Computed values

Compound, Space group, Case, Functional, Remark, Result
CuInAl3GaSe8, R3m, -, GGA-PBEsol, -, bulk modulus 72 GPa
TaGaO₄, F4̄3m, -, HSE06+BSE, -, exciton binding energy (lowest direct state) 1.945 eV; excitation energy of the lowest-lying bright excitonic state 4.702 eV; refractive index at 589 nm including excitonic effects 1.613
PtAu, P6̄m2, -, PET-OMat-S (machine-learned potential), without LO-TO splitting, highest phonon wavenumber at q = 0 (without LO–TO splitting) 124 1/cm
CaMgBiH, P4/nmm, -, GGA-PBEsol, -, formation energy from the elements -0.56 eV/atom
CdI2-type HfS₂, -, -1.5% uniaxial deformation along [112̄0], GW (G0W0@LDA), -, computed E_g^dir 2.844 eV
ZnHg₂SeTe₂, Cm, -, HSEsol, -, computed E_gap 0.33 eV
MgZnSi2P4, I-4, -, PET-OMAD-S (machine-learned potential), -, formation energy from the elements -0.35 eV/atom
ordered Al₀.₂₅In₀.₂₅Ga₀.₅As₀.₇₅Sb₀.₂₅, Amm2, under biaxial strain of +3% in the (001) plane, GGA-PBEsol, without LO-TO splitting, highest phonon wavenumber at q = 0 (without LO–TO splitting) 305 1/cm
Al₂GaBN₄, I4̄, -, SOGGA, -, v_t (polycrystal) 5.801 km s⁻¹; Debye temperature from elastic constants 910.3 K
HgZn3Se2Te2, P3m1, -, r²SCAN, -, formation energy from the elements -0.52 eV/atom
SnPbAgNaCl₆, R3, -, HSE06, -, formation energy from the elements -1.16 eV/atom
Mg₅Ti₃, Pmmm, in the unit cell of Ti₃In₅, GGA-PBEsol, -, N(E) within ~0.2 eV of E_F 1.038 states/eV per atom; spin polarisation in the vicinity of the Fermi level -7.08 %; max. atomic spin moment m_s 0.547 μ_B
rock-salt MgSe, Fm-3m, -, PET-MAD-S 1.6 (machine-learned potential), -, average lattice thermal conductivity at room temperature 10.71 W/m·K; mean κ_lat of the monoisotopic crystal at room temperature 11.04 W/m·K
CoGe, Pnma, -, GGA-PBEsol, -, atomic volume 12.7 Å^3/atom
NiSi, Pmmn, -, HSE06, -, N(E) within ~0.2 eV of E_F 0.148 states/eV per atom
BeCd₄Te₅, R3m, -, HISS+SOC, -, computed E_gap 1.75 eV
Ga₃Zn₃PdAg₂Sr₃, Cm, -, r²SCAN, -, crystallographic density D_x 5.838 g/cc; mean nearest-neighbour (NN) spacing 2.742 Å; cell length a 7.739 Å; cell parameter along the b axis 13.39 Å; lattice parameter c 6.017 Å; conventional-cell β 115.4 deg
Ni₂LaCaSi₄, Amm2, at 6 GPa, vdW-DF-cx, -, N(E) within ~0.2 eV of E_F 0.412 states/eV per atom
TiW2MoSi8, Pmmm, -, LDA, doubtful: it includes the strain energy of another functional's geometry, formation energy from the elements -0.49 eV/atom
Ti4Co2Al5Ga, I4/mmm, -, GGA-PBEsol, -, formation energy from the elements -0.50 eV/atom
CdIn2PbO6, R3, -, r²SCAN, -, lowest optical phonon frequency at Γ (imaginary shown as negative) 101.1 1/cm
Ga2Al5As4Sb3, R3m, -, LDA, -, atomic volume 24.8 Å^3/atom
Zn₂Ca₂SiAs, P6̄m2, -, GGA-PBEsol, -, crystallographic density D_x 4.186 g/cc; mean nearest-neighbour (NN) spacing 2.635 Å; cell length a 4.148 Å; lattice parameter c 8.358 Å; As-site bond length averaged over the 3 nearest neighbours 2.395 Å
In2GaAl2P5, I-4m2, -, r²SCAN, -, bulk modulus 80 GPa